Simulation summary

Ta (space group Im-3m), neutral C interstitial, 32-atom cell / DFT-PBEsol / near-Fermi-level density of states (DOS, window half-width ≈ 0.4 eV): 1.102 states/eV per atom